DFT results

[r2SCAN] diamond cubic Si (Fd-3m), Ga on Si's site next to N on Si's site: binding energy (positive if they attract) (Ga_Si(-1) + N_Si(+1) → Ga_Si–N_Si(0)) = 1.23 eV